First-principles data

Crystal & Symmetry & System & Functional & Remark & Result \\
\hline
La3RhPt2In3 & P-62m & - & r2SCAN meta-GGA & - & average volume per atom 23.8 Å³ per atom \\
CoCuAl(100) slab & No. 11 & 7.7 Å thick layer & HSE06 hybrid DFT & - & net magnetization 0.60 μB/atom \\
Ta$_2$Pd & No. 129 & - & PET-MAD-S 1.6 (machine-learned potential) & - & single-crystal elastic constant C44 85.26 GPa; Poisson's ratio ν$_H$ in the Hill approximation 0.362; polycrystalline longitudinal elastic wave velocity v$_l$ 3.901 km/s; S-wave velocity of the polycrystalline material 1.813 km/s; Debye temperature Θ$_D$ from the average sound velocity 236.6 K \\
FrK$_2$H$_3$ & No. 164 & - & r2SCAN meta-GGA & - & average volume per atom 26.2 Å³ per atom \\
RuCu$_4$Al$_5$ & No. 8 & - & r²SCAN+rVV10 & - & density of states within about 0.4 eV of the Fermi energy 0.303 states/eV per atom \\
Rh$_2$MoWO$_{10}$ & No. 25 & - & r2SCAN meta-GGA & - & mass per unit volume 6.758 g/cm3; mean nearest-neighbour distance 1.897 Å; unit-cell parameter a 3.755 Å; cell length b 6.855 Å; lattice parameter c 6.161 Å; average distance between Mo and its 5 nearest neighbours 1.908 Å \\
Ca3InO & Pm-3m & - & r²SCAN+SOC & - & density of states within about 0.4 eV of the Fermi energy 0.506 states/eV per atom \\
chalcopyrite CuAlTe$_2$ & - & Ru on the Cu site (Ru$_{Cu}$), 1 in every 8 substituted & r2SCAN meta-GGA & - & unit-cell parameter a 6.060 Å; lattice parameter c 12.02 Å; mean distance between the dopant and its 4 nearest neighbours 2.653 Å; change in cell volume per atom 0.759 % \\
Rh$_2$CuGe & No. 225 & Fe on the Rh site (Fe$_{Rh}$), 1 in every 16 substituted & r2SCAN meta-GGA & doubtful & density of states within about 0.4 eV of the Fermi energy 0.395 states/eV per atom \\
BaMoO$_4$ & No. 15 & - & r2SCAN meta-GGA & - & unit-cell parameter a 7.946 Å; cell length b 12.73 Å; lattice parameter c 5.619 Å \\
Ba$_4$SO$_3$ & No. 64 & - & SevenNet-l3i5 (machine-learned potential) & - & formation energy from the elements -2.27 eV/atom \\
RbLiCd$_3$O$_4$(010) slab & No. 8 & 7.3 Å thick layer & HSE06 hybrid DFT & - & conduction band minimum below the vacuum level 3.10 eV \\
Ta2Mo5C3N4 & P-6m2 & B substituting for C (next to 3 Mo and 3 Ta), 16.7% B & r2SCAN meta-GGA & - & unit-cell parameter a 2.923 Å; lattice parameter c 19.97 Å; mean distance between the dopant and its 6 nearest neighbours 2.278 Å; change in cell volume per atom 0.696 % \\
Pd$_5$CuGa$_6$(010) slab & No. 65 & 6.5 Å thick layer & HSE06 hybrid DFT & - & calculated VBM–CBM gap 0.00 eV \\
Sn$_6$Sb$_2$TeSe$_3$ & No. 2 & P on the Se site (P$_{Se}$) (site 2 of 2), 1 in every 9 substituted & r2SCAN meta-GGA & doubtful: the cells may differ in a second way, such as a distortion that only some of them made, so their differences needn't come from the stated change & energy of substitution 0.82 eV \\
La$_2$Au$_4$Ag$_3$(001) slab & No. 69 & 21.7 Å thick layer & BEEF-vdW & - & calculated VBM–CBM gap 0.00 eV \\